{"compound": "Y2NiIn", "system": "(110) film, about 7 Å thick (on the ordered crystal's own axes), with Mg for the outermost In", "method": "HSE06", "N(E) within ~0.2 eV of EF [states/eV per atom]": 0.668}
{"compound": "Co3Pd", "space_group": "I4/mmm", "method": "LDA+SOC", "N(E) within ~0.2 eV of EF [states/eV per atom]": 1.162, "largest local magnetic moment (spin contribution) [μ_B]": 1.699, "maximum absolute local orbital moment [μ_B]": 0.086}
{"compound": "monoclinic CuSr2Ge2", "space_group": "C2/m", "system": "(010)-oriented surface, 8.7 Å thick layer", "method": "r2SCAN", "N(E) within ~0.2 eV of EF [states/eV per atom]": 0.562}
{"compound": "tetragonal Al5AuRu4", "space_group": "P4/mmm", "method": "r2SCAN", "N(E) within ~0.2 eV of EF [states/eV per atom]": 0.498}
{"compound": "Al3Cr", "system": "slab model of the (0001) surface, thickness of about 9 Å, with substitution of the outermost Al by Ga", "method": "HSE06", "N(E) within ~0.2 eV of EF [states/eV per atom]": 0.287, "spin polarisation of the electronic states near the Fermi level [%]": -30.93, "largest local magnetic moment (spin contribution) [μ_B]": 3.568}
{"compound": "tetragonal Ir2LaGe2", "space_group": "P4/nmm", "method": "r2SCAN-L", "N(E) within ~0.2 eV of EF [states/eV per atom]": 0.558}
{"compound": "orthorhombic Pd2PtHf", "space_group": "Cmcm", "system": "(001)-oriented surface, 6.9 Å thick layer", "method": "r2SCAN+SOC", "N(E) within ~0.2 eV of EF [states/eV per atom]": 0.475}
{"compound": "tetragonal Al2InIr3", "space_group": "P4/mmm", "system": "(110)-oriented surface, 6.3 Å thick layer", "method": "HSE06", "N(E) within ~0.2 eV of EF [states/eV per atom]": 0.531}
{"compound": "W3Mo3Al2", "space_group": "R32", "method": "optPBE-vdW", "N(E) within ~0.2 eV of EF [states/eV per atom]": 0.453}
{"compound": "tetragonal IrRu", "space_group": "I4_1/amd", "system": "(110)-oriented surface, 9.4 Å thick layer", "method": "vdW-DF-cx", "N(E) within ~0.2 eV of EF [states/eV per atom]": 1.273}
{"compound": "hexagonal Sc2GeN", "space_group": "P6_3/mmc", "method": "optPBE-vdW", "N(E) within ~0.2 eV of EF [states/eV per atom]": 0.302}
{"compound": "tetragonal WSi", "space_group": "P4/nmm", "system": "(110)-oriented surface, 11.2 Å thick layer", "method": "mBEEF", "N(E) within ~0.2 eV of EF [states/eV per atom]": 0.422}
{"compound": "Rh2Pd3", "system": "(0001) film, about 11 Å thick ({111} on the underlying cubic axes), with Cu for the outermost Rh", "method": "LDA", "N(E) within ~0.2 eV of EF [states/eV per atom]": 1.143}
{"compound": "tetragonal MnTiSc2Si2", "space_group": "P-4m2", "method": "MS0", "remark": "doubtful", "N(E) within ~0.2 eV of EF [states/eV per atom]": 0.653, "spin polarisation of the electronic states near the Fermi level [%]": -22.63, "largest local magnetic moment (spin contribution) [μ_B]": 2.435}
{"compound": "MoAlSb", "space_group": "I4mm", "system": "(100) surface, 5.2 Å film", "method": "r2SCAN", "N(E) within ~0.2 eV of EF [states/eV per atom]": 0.769}
{"compound": "tetragonal ordered PdIn0.5Ga0.5", "space_group": "P4/mmm", "method": "vdW-DF-cx", "N(E) within ~0.2 eV of EF [states/eV per atom]": 0.385, "average electron speed at the Fermi level [10⁵ m/s]": 7.741}
{"compound": "trigonal Ni2TaP2", "space_group": "P-3m1", "system": "(11-20)-oriented surface, 14.6 Å thick layer", "method": "PBEsol", "N(E) within ~0.2 eV of EF [states/eV per atom]": 0.566}
{"compound": "Ta5Sn", "space_group": "Cmmm", "system": "(010) surface, 13.7 Å film", "method": "PBEsol", "N(E) within ~0.2 eV of EF [states/eV per atom]": 0.969}
{"compound": "TmPt3", "space_group": "Pm-3m", "method": "PBEsol", "N(E) within ~0.2 eV of EF [states/eV per atom]": 2.626, "average electron speed at the Fermi level [10⁵ m/s]": 1.312, "spin polarisation of the electronic states near the Fermi level [%]": -73.49, "largest local magnetic moment (spin contribution) [μ_B]": 1.670}
{"compound": "BiInS2", "system": "slab model of the (100) surface, ~12 Å thick, indexed on the ordered crystal's axes, outermost S replaced by Te", "method": "r2SCAN", "N(E) within ~0.2 eV of EF [states/eV per atom]": 0.118}
{"compound": "tetragonal RhTa8", "space_group": "I4/mmm", "method": "r2SCAN+SOC", "N(E) within ~0.2 eV of EF [states/eV per atom]": 0.864}
{"compound": "rhombohedral ordered Ta1.5Nb1.5Pt", "space_group": "R32", "system": "(10-10)-oriented surface, 10.5 Å thick layer", "method": "HSE03", "N(E) within ~0.2 eV of EF [states/eV per atom]": 0.818}
{"compound": "AgPt", "system": "slab model of the (10-11) surface, ~9 Å thick ({20-21} of the parent hexagonal lattice)", "method": "PBEsol", "N(E) within ~0.2 eV of EF [states/eV per atom]": 0.830}
{"compound": "FePt3Ni4", "space_group": "Immm", "system": "(010) surface, 3.7 Å film", "method": "HSE06", "N(E) within ~0.2 eV of EF [states/eV per atom]": 0.351, "spin polarisation of the electronic states near the Fermi level [%]": -58.37, "largest local magnetic moment (spin contribution) [μ_B]": 3.651}